First-principles data

crystal	symmetry	system	functional	remark	nearest-neighbour Cd–C distance, charge state +2 [Å]	magnitude of the Cd displacement from its lattice site for defect charge +2 [Å]	nearest-neighbour Cd–N distance, charge state -1 [Å]	magnitude of the Cd displacement from its lattice site for defect charge -1 [Å]	nearest-neighbour Cd–N distance, charge state -2 [Å]	magnitude of the Cd displacement from its lattice site for defect charge -2 [Å]
orthorhombic silicon carbodiimide nitride	Aea2	substitutional cadmium impurity at the silicon site (Cd_Si)	r2SCAN meta-GGA	this charge state isn't settled	2.12	1.12	2.12	0.41	2.12	0.51